Calculated properties

| compound | space group | case | theory | remark | substitution energy [eV] |
|---|---|---|---|---|---|
| tetragonal In2Ga3AlSb6 | P-4m2, tetragonal | silicon on the antimony site (site 1 of 3), site fraction 1/12 | MACE-MPA-0 (machine-learned potential) | - | 0.85 |
| trigonal B6PAs3Sb2 | P3m1, trigonal | selenium on the arsenic site (site 1 of 3), site fraction 1/12 | DFT-PBEsol | - | 1.44 |
| monoclinic K2AcBiSe4 | P2/m, monoclinic | barium on the actinium site, site fraction 1/4 | PET-OMat-S (machine-learned potential) | - | 1.57 |
| cadmium(II) telluride | - | zirconium on the cadmium site, site fraction 1/16 | PET-OMat-S (machine-learned potential) | - | 0.67 |
| Sc2GaAlN4 | P2/m | In substituting for Al, 1 in 4 | PET-MAD-S 1.6 (machine-learned potential) | - | 3.35 |
| orthorhombic Hg3Se2Te | Pmm2, orthorhombic | antimony on the tellurium site, site fraction 1/4 | PET-OMat-S+D3(BJ) (machine-learned potential) | - | 0.91 |
| Sn5Ge3Si4 | Pm | P substituting for Si (next to 2 Ge and 2 Si), 1 in 8 | DFT-HSE06 | - | 0.51 |
| ThPt4Ge12 | Im-3 | Au substituting for Pt, 1 in 8 | optB88-vdW | doubtful: it includes the strain energy of another functional's geometry | 1.02 |
| tetragonal ZrNi2Si2 | I4/mmm, tetragonal | chromium on the zirconium site, site fraction 1/5 | PET-OMat-S (machine-learned potential) | - | 3.34 |
| PNO | P32 | As substituting for P, 1 in 18 | DFT-r2SCAN | doubtful: the cell isn't fully relaxed | 3.37 |
| triclinic In4AlAs3Sb2 | P1, triclinic | lead on the indium site (site 2 of 4), site fraction 1/12 | SCAN+rVV10 | doubtful: it includes the strain energy of another functional's geometry | 1.05 |
| trigonal Sc2Se | P-3m1, trigonal | phosphorus on the selenium site, site fraction 1/9 | MACE-MPA-0 (machine-learned potential) | - | 0.25 |
| orthorhombic PtPdSi | Pnma, orthorhombic | gold on the palladium site, site fraction 1/8 | DFT-r2SCAN | - | 1.28 |
| tetragonal Mg2AuSn | P4/mmm, tetragonal | nickel on the gold site, site fraction 1/8 | MS1 | doubtful: it includes the strain energy of another functional's geometry | 1.31 |
| chalcopyrite AIS | - | lead on the indium site, site fraction 1/8 | vdW-DF3-opt1 | doubtful: it includes the strain energy of another functional's geometry | 1.28 |
| PtCu3 | Pm-3m | Fe substituting for Cu, 1 in 24 | DFT-PBEsol | - | 0.18 |